First-principles data

compound & functional & remark & result \\
\hline
MoOCl₃/β-Mo₂N(001) (mixed Mo/N termination) & rev-vdW-DF2 & - & shortest bond between an Mo atom of the adsorbate and an Mo atom of the surface 2.78 Å; d(Cl_ads–Mo_surf), shortest 2.47 Å; d(O_ads–Mo_surf), shortest 2.01 Å; longest Mo-Cl bond length in the adsorbate 2.49 Å; d(Mo–O) in the adsorbate 1.82 Å \\
MoO₂(CH₃)I/Mo(321) adsorption system & rev-vdW-DF2 & some starts fell apart, so it may be short-lived & shortest bond between an Mo atom of the adsorbate and an Mo atom of the surface 2.54 Å; d(C_ads–Mo_surf), shortest 2.51 Å; d(H_ads–Mo_surf), shortest 2.15 Å; d(I_ads–Mo_surf), shortest 2.83 Å; d(O_ads–Mo_surf), shortest 1.98 Å; d(Mo–C) in the adsorbate 2.18 Å \\
Mo* on Si-terminated Mo₃Si(110) (* = surface-bound atom) & rev-vdW-DF2 & - & shortest bond between an Mo atom of the adsorbate and an Mo atom of the surface 2.37 Å; d(Mo_ads–Si_surf), shortest 2.54 Å \\